Simulation summary

r²SCAN+rVV10 gives one Si atom on free-standing graphene with a four-atom hole (one C and its three neighbours) (at the TS for diffusion through the layer) (remark: bonds of the sheet break open) a wavenumber of the guest's highest vibration in the harmonic approximation (sheet immobilised) of 613 cm^-1 and a 2nd highest harmonic normal-mode frequency of the guest with all host atoms fixed of 506 cm^-1. r²SCAN+rVV10 predicts that one F atom on free-standing monolayer h-BN with a 21.8° tilt grain boundary of pentagons and heptagons containing B–B bonds (as landed from above on the face-asymmetric relaxed defect (upper side defined)) has a wavenumber of the guest's highest vibration in the harmonic approximation (sheet immobilised) of 650 cm^-1, a 2nd highest harmonic normal-mode frequency of the guest with all host atoms fixed of 269 cm^-1 and a 3rd highest harmonic wavenumber of the guest with the sheet frozen of 186 cm^-1. r²SCAN+rVV10 predicts that a single S atom on a pristine freestanding 1H-MoS2 monolayer (at its landing spot on the sheet) has a wavenumber of the guest's highest vibration in the harmonic approximation (sheet immobilised) of 455 cm^-1, a 2nd highest harmonic normal-mode frequency of the guest with all host atoms fixed of 113 cm^-1 and a 3rd highest harmonic wavenumber of the guest with the sheet frozen of 110 cm^-1. r²SCAN+rVV10 predicts that one C atom on free-standing monolayer H-phase MoS2 with the closest cross-face pair of S vacancies (at its landing spot on the sheet) has a wavenumber of the guest's highest vibration in the harmonic approximation (sheet immobilised) of 723 cm^-1, a 2nd highest harmonic normal-mode frequency of the guest with all host atoms fixed of 722 cm^-1 and a 3rd highest harmonic wavenumber of the guest with the sheet frozen of 483 cm^-1.